lithium hydrosulfide in Pmc2₁, point defect Mn_Li, Mn doping level: 12.5% by PBE => calculated largest energy gap near the Fermi level 0.895 eV, calculated E_gap (HOMO-LUMO) 0.441 eV
W₃GeSi₅ in Imm2, (010) facet, d_slab = 19.5 Å by PBE => average nearest-neighbor distance 2.596 angstrom, film thickness (nucleus to nucleus) 17.96 angstrom, min. internuclear distance 2.529 angstrom
sulvanite copper niobium sulfide, point defect V_Cu×, 32-atom cell, μi = μi(pure element) by optB88-vdW => defect formation energy 1.08 eV
TiZrSi₂ in P2₁/m, (010) facet, d_slab = 5.5 Å by PBEsol => surface energy 2.06 J m⁻²
marcasite-type nickel diantimonide, point defect V_Sb×, supercell of 24 atoms, under nickel-rich conditions by r²SCAN => defect formation energy 1.61 eV
delta′-NbN in P63/mmc, neutral Nb vacancy, 36-atom cell, N-rich by WC (remark: doubtful: it includes the strain energy of another functional's geometry) => defect formation energy -0.74 eV
NbTaAl₂O₈ in Cm by PBE => average volume per atom 12.1 Å³/atom
Mo5Si3 in P63/mcm, Cr substituting for Mo (15-fold site), 1 in 20 by PBE => electronic density of states near the Fermi level (within about 0.4 eV) 0.827 states/eV per atom, spin polarisation in the vicinity of the Fermi level 1.80 %, cell spin magnetic moment 2.045 μB, maximum local spin moment 2.177 μB
Ru₂NbTi in P4/mmm, (110) facet, d_slab = 8.7 Å by PBE => average nearest-neighbor distance 2.632 angstrom, film thickness (nucleus to nucleus) 6.819 angstrom, min. internuclear distance 2.558 angstrom
PdCoFe₂ in P4/mmm by PBE => average volume per atom 12.8 Å³/atom
LiAg3 in P63/mmc, (10-10) surface, 9.8 Å film by PBE (remark: doubtful: it includes the strain energy of another functional's geometry) => surface energy 0.74 J m⁻²
InLiO in P4/mmm, neutral O vacancy, 24-atom cell by LDA => electronic density of states near the Fermi level (within about 0.4 eV) 0.176 states/eV per atom